DFT results

Crystal; Symmetry; Case; Method; Remark; Result
TaPd2; Immm; -; TASK; not checked against measurements; "product of bulk resistivity and electron mean free path for current along a, with constant mean free path 7.46 ×10⁻¹⁶ Ω m²; resistivity–mean free path product for transport along b, constant-λ approximation 8.18 ×10⁻¹⁶ Ω m²; (ρ₀λ)_c, constant mean free path 18.5 ×10⁻¹⁶ Ω m²; (ρ₀λ)_avg, average over transport directions, constant mean free path 9.67 ×10⁻¹⁶ Ω m²"
cuprostibite (Cu2Sb); -; r²SCAN geometry; r2SCAN + SOC; -; "product of bulk resistivity and electron mean free path for current along a, with constant mean free path 11.0 ×10⁻¹⁶ Ω m²; (ρ₀λ)_c, constant mean free path 15.0 ×10⁻¹⁶ Ω m²; ρλ product (constant mean free path, from the direction-averaged conductivity) 12.0 ×10⁻¹⁶ Ω m²"
hcp Ru; P6_3/mmc; r²SCAN geometry; HSE06 hybrid DFT; -; "product of bulk resistivity and electron mean free path for current along a, with constant mean free path 5.23 ×10⁻¹⁶ Ω m²; (ρ₀λ)_c, constant mean free path 3.81 ×10⁻¹⁶ Ω m²; ρλ product (constant mean free path, from the direction-averaged conductivity) 4.65 ×10⁻¹⁶ Ω m²"
La3AlC; Pm-3m; r2SCAN structure; r2SCAN meta-GGA; -; ρ₀ × λ, isotropic constant electron mean free path 31.9 ×10⁻¹⁶ Ω m²
BaHg2Tl2; P4_2/mnm; r²SCAN geometry; HSE06 hybrid DFT; -; "product of bulk resistivity and electron mean free path for current along a, with constant mean free path 41.4 ×10⁻¹⁶ Ω m²; (ρ₀λ)_c, constant mean free path 22.3 ×10⁻¹⁶ Ω m²; ρλ product (constant mean free path, from the direction-averaged conductivity) 32.2 ×10⁻¹⁶ Ω m²"
Ni5Ge3; C2/c; r2SCAN-relaxed structure, c < b < a; r2SCAN meta-GGA; -; ρλ product (constant mean free path, from the direction-averaged conductivity) 13.9 ×10⁻¹⁶ Ω m²
ScCu2Si2; I4/mmm; -; DFT (PBEsol); not checked against measurements; "product of bulk resistivity and electron mean free path for current along a, with constant mean free path 18.0 ×10⁻¹⁶ Ω m²; (ρ₀λ)_c, constant mean free path 17.4 ×10⁻¹⁶ Ω m²; (ρ₀λ)_avg, average over transport directions, constant mean free path 17.8 ×10⁻¹⁶ Ω m²"
skutterudite NiSb3; -; r²SCAN geometry; LAK; -; ρ₀ × λ, isotropic constant electron mean free path 17.1 ×10⁻¹⁶ Ω m²
ZrCu4Ag; F-43m; r²SCAN geometry; r2SCAN meta-GGA; -; ρ₀ × λ, isotropic constant electron mean free path 11.6 ×10⁻¹⁶ Ω m²
SnP; I4mm; -; DFT (PBEsol); not checked against measurements; "product of bulk resistivity and electron mean free path for current along a, with constant mean free path 8.90 ×10⁻¹⁶ Ω m²; (ρ₀λ)_c, constant mean free path 42.5 ×10⁻¹⁶ Ω m²; (ρ₀λ)_avg, average over transport directions, constant mean free path 12.1 ×10⁻¹⁶ Ω m²"
Hf5Pd9P7; Amm2; r2SCAN-optimized geometry with lattice parameters a < c < b; DFT (PBEsol); -; "product of bulk resistivity and electron mean free path for current along a, with constant mean free path 46.4 ×10⁻¹⁶ Ω m²; resistivity–mean free path product for transport along b, constant-λ approximation 107 ×10⁻¹⁶ Ω m²; (ρ₀λ)_c, constant mean free path 44.7 ×10⁻¹⁶ Ω m²; ρλ product (constant mean free path, from the direction-averaged conductivity) 56.2 ×10⁻¹⁶ Ω m²"
TaRuB; Pmma; crystal structure from r²SCAN, cell edges b, c, a in order of increasing length; DFT (PBEsol); -; "product of bulk resistivity and electron mean free path for current along a, with constant mean free path 19.8 ×10⁻¹⁶ Ω m²; resistivity–mean free path product for transport along b, constant-λ approximation 6.34 ×10⁻¹⁶ Ω m²; (ρ₀λ)_c, constant mean free path 68.6 ×10⁻¹⁶ Ω m²; ρλ product (constant mean free path, from the direction-averaged conductivity) 13.5 ×10⁻¹⁶ Ω m²"
Ti2Cu; I4/mmm; r2SCAN structure; r2SCAN meta-GGA; -; "product of bulk resistivity and electron mean free path for current along a, with constant mean free path 15.2 ×10⁻¹⁶ Ω m²; (ρ₀λ)_c, constant mean free path 22.2 ×10⁻¹⁶ Ω m²; ρλ product (constant mean free path, from the direction-averaged conductivity) 16.9 ×10⁻¹⁶ Ω m²"
ScPdGa; Pnma; DFT-r2SCAN optimised structure, b_0 < a_0 < c_0; HSE06 hybrid DFT; -; "product of bulk resistivity and electron mean free path for current along a, with constant mean free path 9.67 ×10⁻¹⁶ Ω m²; resistivity–mean free path product for transport along b, constant-λ approximation 14.2 ×10⁻¹⁶ Ω m²; (ρ₀λ)_c, constant mean free path 20.2 ×10⁻¹⁶ Ω m²; ρλ product (constant mean free path, from the direction-averaged conductivity) 13.4 ×10⁻¹⁶ Ω m²"
Y2Cu2In; P4/mbm; r2SCAN structure; r2SCAN + SOC; -; "product of bulk resistivity and electron mean free path for current along a, with constant mean free path 17.7 ×10⁻¹⁶ Ω m²; (ρ₀λ)_c, constant mean free path 9.20 ×10⁻¹⁶ Ω m²; ρλ product (constant mean free path, from the direction-averaged conductivity) 13.5 ×10⁻¹⁶ Ω m²"
Pd2In; Pnma; DFT-r2SCAN optimised structure, b_0 < a_0 < c_0; HSE06 hybrid DFT; -; "product of bulk resistivity and electron mean free path for current along a, with constant mean free path 22.1 ×10⁻¹⁶ Ω m²; resistivity–mean free path product for transport along b, constant-λ approximation 11.3 ×10⁻¹⁶ Ω m²; (ρ₀λ)_c, constant mean free path 10.3 ×10⁻¹⁶ Ω m²; ρλ product (constant mean free path, from the direction-averaged conductivity) 13.0 ×10⁻¹⁶ Ω m²"
NaTl-type LiZn; -; r²SCAN geometry; DFT (PBEsol); -; ρ₀ × λ, isotropic constant electron mean free path 8.49 ×10⁻¹⁶ Ω m²
Ta5Sb4; I4/m; r²SCAN geometry; r2SCAN meta-GGA; -; "product of bulk resistivity and electron mean free path for current along a, with constant mean free path 28.3 ×10⁻¹⁶ Ω m²; (ρ₀λ)_c, constant mean free path 20.6 ×10⁻¹⁶ Ω m²; ρλ product (constant mean free path, from the direction-averaged conductivity) 25.2 ×10⁻¹⁶ Ω m²"
9R Li; R-3m; -; LAK; not checked against measurements; "product of bulk resistivity and electron mean free path for current along a, with constant mean free path 9.98 ×10⁻¹⁶ Ω m²; (ρ₀λ)_c, constant mean free path 9.71 ×10⁻¹⁶ Ω m²; (ρ₀λ)_avg, average over transport directions, constant mean free path 9.89 ×10⁻¹⁶ Ω m²"
Ni2ZrSn; Fm-3m; r²SCAN geometry; r2SCAN + SOC; -; ρ₀ × λ, isotropic constant electron mean free path 13.8 ×10⁻¹⁶ Ω m²
Li2Ni12P7; P-6; r²SCAN geometry; LAK; -; "product of bulk resistivity and electron mean free path for current along a, with constant mean free path 25.5 ×10⁻¹⁶ Ω m²; (ρ₀λ)_c, constant mean free path 12.0 ×10⁻¹⁶ Ω m²; ρλ product (constant mean free path, from the direction-averaged conductivity) 18.6 ×10⁻¹⁶ Ω m²"
L1₁-ordered PtCu; -; -; RPBE; not checked against measurements; "product of bulk resistivity and electron mean free path for current along a, with constant mean free path 6.96 ×10⁻¹⁶ Ω m²; (ρ₀λ)_c, constant mean free path 15.4 ×10⁻¹⁶ Ω m²; (ρ₀λ)_avg, average over transport directions, constant mean free path 8.51 ×10⁻¹⁶ Ω m²"
MgRh6P4; P-6m2; r²SCAN geometry; r2SCAN meta-GGA; -; "product of bulk resistivity and electron mean free path for current along a, with constant mean free path 24.1 ×10⁻¹⁶ Ω m²; (ρ₀λ)_c, constant mean free path 23.1 ×10⁻¹⁶ Ω m²; ρλ product (constant mean free path, from the direction-averaged conductivity) 23.8 ×10⁻¹⁶ Ω m²"
Na2Tl; C222_1; r2SCAN-optimized geometry with lattice parameters a < c < b; r2SCAN + SOC; its Fermi surface is small, so slight doping could change this greatly; "product of bulk resistivity and electron mean free path for current along a, with constant mean free path 119 ×10⁻¹⁶ Ω m²; resistivity–mean free path product for transport along b, constant-λ approximation 178 ×10⁻¹⁶ Ω m²; (ρ₀λ)_c, constant mean free path 170 ×10⁻¹⁶ Ω m²; ρλ product (constant mean free path, from the direction-averaged conductivity) 151 ×10⁻¹⁶ Ω m²"